crystal & case & method & remark & IP [eV] \\
\hline
InSb5Se4Te5 & sheet & DFT (r2SCAN) & doubtful & 5.1 \\